(11-27)[1-100] STGB in hcp Zr by RPBE (remark: not checked against measurements; may depend on the cell's size; the boundary is a wide layer) -> separation work 2.65 J/m^2
Co substituting for Mo at the (112)[1-10] symmetric tilt grain boundary in C11b MoSi2, 4.89 solute atoms per nm² by r2SCAN -> shortest cobalt-silicon distance 2.30 angstrom, Bader charge qB of the Co impurity -0.37 e, expansion normal to the boundary relative to the clean boundary -0.08 angstrom
indium phosphide (InP), indium vacancy adjacent to a phosphorus vacancy (V_In–V_P), charge -1, spin 1/2, about C3v symmetry, nucleus: In with 4 P at 2.56 to 2.58 Å, 4.01 Å from the atom with the most spin, mean of 6 alike by HSE06 (remark: this charge is never the stable one) -> Voronoi atomic spin population ρ 0.006 electrons, spin-up minus spin-down s occupation in the atom's PAW sphere 0.001 electrons, site-projected net spin of p character (PAW sphere) 0.003 electrons, atomic d spin population ρd (PAW sphere) 0.001 electrons
bare W(110), tetrakis(ethylmethylamido)hafnium adsorbed on a full inhibitor layer of trimethoxy(propyl)silane (bound by Si(nPr)(OMe)3 → SiC5H13O2* + CH2O* + ½ H2; 2.0 per nm²), 1.48 nm² cell, gas at 10 Pa by transition-state theory on rev-vdW-DF2//r2SCAN+rVV10 (remark: not checked against measurements; with estimated vibrations) -> log10(equilibrium coverage) of the molecularly adsorbed species at 250 °C, as a fraction of sites and with reactions neglected -9.2
a-SiO₂ with an OH site density of 4.1 sites/nm², bis(cyclopentadienyl)dihydridomolybdenum adsorbed on a full inhibitor layer of bis(dimethylamino)dimethylsilane (bound by SiMe2(NMe2)2 + H* → SiC4H12N* + C2H7N; 2.1 per nm²), less one molecule per cell,, 1.45 nm² supercell by HSE06-D3(BJ)//r2SCAN+rVV10 (remark: not checked against measurements; one patch of a glass that a learned potential made; the reference layer relaxed to a lower form; the slab has a lower form) -> molecular adsorption energy (negative if bound) -0.87 eV
cubic yttrium oxide [Ia-3, #206], nitrogen dopant on an oxygen site (N_O), charge +2, spin 1/2, about C1 symmetry, nucleus: O with 4 Y at 2.17 to 2.35 Å, 4.65 Å from the atom with the most spin by DD-PBE0 on HSE06 geometries -> ¹⁷O isotropic hyperfine coupling constant -1.92 MHz, anisotropic ¹⁷O hyperfine coupling constant b (A∥ = a + 2b) -1.06 MHz, ¹⁷O CQ -0.82 MHz, Voronoi atomic spin population ρ 0.006 electrons
O(2×2)/Ru(0001) surface with hcp-site O at 1/4 ML coverage, C atom (in C14H17Ru; bonded to 3 C and Ru; one of 2 alike) of the adsorbed product of the step Ru(EtCp)2 → C14H17Ru* + H* (Ru(EtCp)2 dissociates at a C-H bond of an ethyl's CH3), adsorbate coverage of 0.99 per nm² by PBEsol ΔSCF on r2SCAN+rVV10 geometries (remark: its lab check passed, but had no case like this; the product may have lower forms; the hole is probably overscreened in this small cell) -> Fermi-referenced C 1s XPS binding energy calibrated to a single measured peak 284.87 eV
amorphous HfO2 with 6.7 OH per nm², reaction O-H* + Hf(NMe2)4 → O-Hf(NMe2)3* + HNMe2 (Hf(NMe2)4 = tetrakis(dimethylamido)hafnium) at a full inhibitor layer of hexamethyldisilazane (bound by SiMe3(NHSiMe3) + H* → SiC3H9* + SiC3H11N; 2.5 per nm²), 1.19 nm² cell by HSE06-D3(BJ)//r2SCAN+rVV10 (remark: not checked against measurements; one patch of a glass that a learned potential made; the top may be a constrained point on the way into the layer) -> transition-state energy referenced to the reactants at infinite separation 0.68 eV, activation barrier from the adsorbed state 1.60 eV, shift of the transition-state energy by the inhibitor, inhibited less uninhibited surface, each at its best site 2.73 eV
As DB (AsGaIn back-bonded) near Al₂O₃/In₀.₅Ga₀.₅As(001) with As termination, 1.3 Å into the In0.5Ga0.5As from interface 1, the upper As-terminated (001) face of In0.5Ga0.5As against Al2O3, total charge 0, reaction: As-H + HF → As-F + H2 by r2SCAN+rVV10 (remark: one path at one site in one model; an end point may not be fully relaxed; more than one step, with one saddle converged; the path dips below its start; not checked against measurements) -> Ea (forward) 1.33 eV
a-Al₃O₃N, reaction Al-N + H2O → Al-OH + H-N of one molecule with one Al-N bond, scission of one typical 1.78 Å bond, first shell of attacked Al: 2 O + 2 N, of departing N: 4 Al, Al–N–Al angles involving this bond 94°, 110° and 116° by PBE0-D3(BJ) on r2SCAN+rVV10 geometries (remark: a learned potential made the glass) -> calculated zone-centre energy gap of the cell prior to the molecule's arrival 5.47 eV, calculated Γ-point band gap of the supercell in the pre-reaction complex 5.59 eV
germanium (Ge), migration of the chlorine interstitial, path: the lowest for long-range travel, charge +1 by HSE06 -> E_mig 1.79 eV
Si:Pb (Fd-3m, [Pb] = 7.7×10²⁰ cm⁻³, 1.56% of Si sites), regularly spaced neutral dopants, constrained to the pristine r2SCAN cell, no SO coupling by LAK on r2SCAN geometries (remark: not checked against measurements) -> conduction band velocity normalized to the undoped band's at the level one electron per dopant would reach (corrected for the dopant array's band folding) 1, conduction-band unfolding weight at the nominal Fermi energy for one electron per impurity 93 %, site-projected CB weight on Pb (at the filling level for 1 electron/dopant) 2.7 %, replaced-atom character of the undoped conduction band at the energy corresponding to a filling of one electron per dopant 1.6 %
tetragonal (P4mm) PbTiO₃(001) sandwiched between short-circuited Pt(001) electrodes, 17 cation planes thick, ending in TiO2, fcc Pt strained to fit the film, abrupt single-domain model, with Hf in place of all the outermost cations at its top interface, polarized away from the top interface by LDA on r2SCAN+rVV10 geometries (remark: not checked against measurements; a band edge may be pinned at the Fermi level) -> E⊥ in the film (normal to the film plane, negative if opposing P) -0.3 MV/cm
Ti4/Co(0001), lowest-energy structure found, unreacted with the surface by RPBE (remark: the same calculation in r2SCAN+rVV10 missed its lab check; its magnetic state differs between methods) -> binding energy per atom relative to isolated adatoms (positive = bound) -0.01 eV, detachment energy of one atom to an isolated adatom -0.10 eV, formation energy per atom relative to the bulk metal 0.03 eV, Eb = (E_slab + n E_atom − E_cluster/slab)/n 4.78 eV, ΔE of fission into supported clusters of size 2 and 2 0.18 eV
α-Al₂O₃(0001), hydroxylated, 15.3 bridging OH groups/nm², reaction O-SiMe3* + H2O → O-H* + SiMe3(OH) (inhibitor's displacement; following O-H* + SiMe3(NMe2) → O-SiMe3* + HNMe2; the grafted Si is bonded to one O of the surface), 1.37 nm² surface cell by ωB97M-V//r2SCAN+rVV10 (remark: not checked against measurements; other bonds change too) -> reaction energy from separated reactants to separated products 0.24 eV, energy of reaction from isolated reactants to adsorbed products, before any product desorbs -0.61 eV, desorption energy of the gas-phase product 0.85 eV
substitution of C₂H₃N₃ for H₂O in aqueous [Zn(H₂O)₆]²⁺ to form [Zn(C₂H₃N₃)(H₂O)₅]²⁺, ligand, in any protonation state: 1,2,4-triazole by ωB97M-V/C-PCM//B3LYP-D4 with no outer waters (remark: the same calculation in ωB97M-V/SMD missed its lab check) -> base-10 logarithm of the binding constant K at 25 °C 3.2
tungsten disilicide (WSi₂) [I4/mmm, #139], B bound to the W vacancy by r2SCAN+rVV10 on rescaled r2SCAN geometries (remark: not checked against measurements) -> log10 of the vacancy-to-host-atom ratio at which half of the boron is trapped at 100 °C -11.9, log10 of the vacancy-to-host-atom ratio at which half of the boron is trapped at 400 °C -7.1, log10 of the vacancy-to-host-atom ratio at which half of the boron is trapped at 800 °C -4.8
SrZn₂ [Imma, #74], geometry optimized at the r²SCAN level, axis convention a < c < b by LAK + Boltzmann transport with a constant relaxation time (remark: the same calculation in r2SCAN missed its lab check on Hall coefficients for a constant mean free path; a component's sign depends on the scattering that is assumed) -> weak-field ordinary Hall coefficient at 295 K with the magnetic field along the a axis -3.43 ×10⁻¹⁰ m³/C, normal Hall coefficient at 295 K (low field along b, negative for n-type conduction) 4.91 ×10⁻¹⁰ m³/C, RH (ordinary, B → 0, B ∥ c, T = 295 K, negative if electron-like) 4.50 ×10⁻¹⁰ m³/C, direction-averaged ordinary low-field Hall coefficient RH at 295 K (negative for electrons) 1.99 ×10⁻¹⁰ m³/C
pseudomorphic Ag/Al(110), θ = 1 ML by r2SCAN+rVV10 -> electron work function 4.32 eV, shortest bond from the contact layer to a substrate Al atom 2.71 angstrom, abs(ms) per atom in the topmost layer, Hirshfeld partitioning 0.00 μ_B, surface-layer d-band centre with respect to the Fermi level -5.12 eV
reduced-density amorphous InGaZnO₄ (ρ = 5.53 g cm⁻³), O atom (bonded to 1 In, 1 Ga and 1 Zn; to 1 In, 1 Ga and 2 Zn without the defect; 2.83 Å from the defect) at an O vacancy holding one H (charge +1; as H on metal; the missing O was bonded to 1 In and 2 Zn; nearest metals Zn at 1.5 Å, Zn at 1.6 Å, In at 2.5 Å, Ga at 2.9 Å and Zn at 3.4 Å) by r2SCAN (remark: such values missed their lab check; a learned potential made the glass; the sign means little, as η is near 1) -> oxygen-17 quadrupolar coupling C_Q 3.26 MHz, quadrupole asymmetry parameter η 0.96
asymmetric 52.2° grain boundary (5 -11 3)/(-5 -9 7) (Σ31) in L12 Al3Sc by r2SCAN -> largest interstitial site radius, center to nearest nucleus 2.39 angstrom
an extra Cu atom in hydrogenated amorphous silicon carbonitride (SiCN:H) with 39% H, charge +1, Fermi level at mid-gap, mean over cells' lowest sites by r2SCAN (remark: not checked against measurements; the glass is a bond-switching model; the glass settled further in some cells) -> heat of solution relative to bulk Cu 2.06 eV, E_sol vs. isolated Cu atom -1.84 eV
clean Si(001)-(2×1) apart from the reaction site, reaction GeH2* → GeH* + H* (decomposition of an adsorbed fragment; the group's H moves to a surface Si atom that is bonded to its site) bridging neighbouring atoms of two dimers in one row (Si and Si), 2.36 nm² surface cell by r2SCAN+rVV10 (remark: a state with two lone dangling bonds may have a lower, spin-polarized form) -> zero-point correction to ΔE_rxn 0.00 eV
first-order saddle point on the gas-phase ligand-exchange pathway from NbF₅ + SiH₂Cl₂ to NbClF₄ + SiH₂ClF, singlet pathway by ωB97X-D3(BJ) -> abs(ν_imag) 182 cm-1, Hirshfeld charge of the first reactant fragment 0.00 e